Computed values

r2SCAN meta-GGA gives Ga$_{2}$La$_{3}$ [I4/mmm, no. 139] (+3% biaxial strain in the (001) plane) a softest optical mode frequency at q = 0 (negative if unstable) of 32.88 cm⁻¹.